crystal & system & theory & remark & result \\
\hline
gaseous VO(OiPr)2 & name: diisopropoxooxovanadium & G0W0@ωB97X-D3(BJ)//ωB97X-D3(BJ) & not checked against measurements & binding energy of occupied level 19 (counted from the highest, with levels of like energy grouped) 19.4 eV; binding energy of occupied level 20 (counted from the highest, with levels of like energy grouped) 19.5 eV; binding energy of occupied level 21 (counted from the highest, with levels of like energy grouped) 22.6 eV; binding energy of occupied level 22 (counted from the highest, with levels of like energy grouped) 24.5 eV; binding energy of occupied level 23 (counted from the highest, with levels of like energy grouped) 27.3 eV; binding energy of occupied level 24 (counted from the highest, with levels of like energy grouped) 30.3 eV \\
gaseous InMe2(NMe3) & name: dimethyl(trimethylamine)indium & G0W0@ωB97X-D3(BJ)//ωB97X-D3(BJ) & not checked against measurements & binding energy of occupied level 19 (counted from the highest, with levels of like energy grouped) 23.7 eV; binding energy of occupied level 20 (counted from the highest, with levels of like energy grouped) 29.5 eV \\